Simulation summary

Calculations on the beryllium zinc selenide BeZnSe₂ (Pmc2₁) with r2SCAN yield a total-energy difference E − E_Pmn21 of 2.94 meV/atom.